Computed values

With r²SCAN, we obtain for the (100) As₂BaCdSr surface (space group No. 36) (6.7 Å film) an E_vac − E_CBM of 3.01 eV.
Calculations on Mn₂S₆Ti (space group No. 164) with rVV10 yield an a-axis length of 3.406 Å and a c-axis length of 16.63 Å.
With HSE06, we obtain for the (100) HfO₂ surface (space group No. 31) (3.4 Å film) an E_vac − E_CBM of 2.59 eV. As measured, HfO2 (phase not stated) has an electron affinity of 2.5 eV.
With optB88-vdW, we obtain for MnSb₃Zr₅ (space group No. 193) a D(E) averaged from about 0.4 eV below to about 0.4 eV above EF of 0.791 states/eV per atom, a spin polarisation near the Fermi level of -10.07 % and a maximum local spin moment of 2.396 μB.